{"compound": "Rb2TiBr4Cl2", "space_group": "I4/mmm", "method": "LDA", "remark": "doubtful: it includes the strain energy of another functional's geometry", "formation energy [eV per atom]": -1.9}